Computed values

Hf2In3Ti4 (C2/m) by DFT-PBEsol => formation energy from the elements -0.16 eV atom⁻¹
CdGeO4Zn (Cm), neutral Cd vacancy (V(Cd)) (5-fold site), 28-atom supercell by r²SCAN+D3(BJ)-ATM => net spin magnetisation per cell 2 Bohr magnetons, max. atomic spin moment ms 0.436 Bohr magnetons
Cd3Mg3STe5 (P3m1), Hg on the Cd site (Hg(Cd)) (next to 3 S and 1 Te), on 1 of 12 sublattice sites by hybrid DFT (HSE06) => calculated maximum gap around the Fermi energy 1.190 eV, calculated E_gap (HOMO-LUMO) 1.190 eV
AlAu2Ti, (110) film, thickness t ≈ 9 Å by PBEsol+DMFT => maximum PM-phase persistent d-shell moment 0.942 Bohr magnetons, largest instantaneous d-electron local moment 1.832 Bohr magnetons, quasiparticle mass enhancement 1.732
RhNi3Si2 (Pmc21) by WC => density of states within about 0.4 eV of the Fermi energy 0.326 states/eV per atom
GaIn2N3 (P-4m2), neutral In vacancy (V(In)) (site 2 of 3), 48-atom supercell by DFT (r2SCAN) => net spin magnetisation per cell 3 Bohr magnetons, max. atomic spin moment ms 0.718 Bohr magnetons
Al2GaIn4N7 (Cm), Hg on the In site (Hg(In)) (site 1 of 4), on 1 of 8 sublattice sites by DFT (LDA) (remark: doubtful) => net spin magnetisation per cell 0.296 Bohr magnetons, max. atomic spin moment ms 0.107 Bohr magnetons
Mo8Nb3W5 (Cmmm) by DFT (r2SCAN) => density of states within about 0.4 eV of the Fermi energy 0.470 states/eV per atom
HfSe3 (P21/m), Ni substituting for Se (site 1 of 3), 1 in 24 by DFT (r2SCAN) (remark: doubtful: it includes the strain energy of another functional's geometry) => substitution energy E_sub 0.96 eV
GeTi2(001) surface (I4/mmm), 14.3 Å thick film by TM => E_vac − EF 3.68 eV
HfPd4Zn5(101) surface (P4/mmm), 12.1 Å thick film by DFT (LDA) => E_vac − EF 4.25 eV
At2Br (C2) by r²SCAN+rVV10 (remark: doubtful) => orientationally averaged effective hole mass (harmonic average) 1.392 m0
Pb3SeTe2(010) surface (C2/c), 20.2 Å thick film by DFT-PBEsol => conduction band minimum below the vacuum level 4.19 eV
Ca4Sb2S (I-42d), neutral H interstitial, 28-atom cell, from the pure elements by DFT (r2SCAN) => formation energy E_f 0.53 eV
Se5SiY5(100) surface (C2/m), 18.2 Å thick film by HSE12 (remark: doubtful: it includes the strain energy of another functional's geometry) => E_surf 1.26 J/m2
Ir2CoGe4 (C2/m), (110) surface, 9.8 Å film by r²SCAN+rVV10 => E_vac − EF 4.82 eV
InPRh2 (Pmmn), neutral Rh vacancy (V(Rh)), 32-atom supercell, referenced to the pure elements by PET-OMAD-S (machine-learned potential) => formation energy E_f 1.70 eV
InS3Si (P-31m) by PET-MAD-S 1.6+D3(BJ) (machine-learned potential) => softest optical mode frequency at q = 0 (negative if unstable) 59.55 cm-1
In3PSb2(010) surface (Cm), 20.1 Å thick film by HSE12s => ionization energy 4.85 eV
Mg4Y5Ag (P4/mmm), neutral Y vacancy (site 2 of 3), 40-atom cell, from the pure elements by DFT-PBEsol => formation energy E_f 1.67 eV
Ag5MgSr(100) surface (I-4m2), 3.6 Å thick film by HISS => calculated Eg 0.00 eV
Al3Fe(001) surface (P4_2/mnm), 15.7 Å thick film by HSEsol => ionization energy 4.07 eV
Cd2Mg2S3Te (P3m1), Sb on the Te site (Sb(Te)), on 1 of 4 sublattice sites by r²SCAN+rVV10 => substitution energy E_sub 1.43 eV
Sb5Sc4Ti(001) surface (I4/mmm), 14.4 Å thick film by hybrid DFT (HSE06) => density of states within about 0.2 eV of the Fermi energy 0.236 states/eV per atom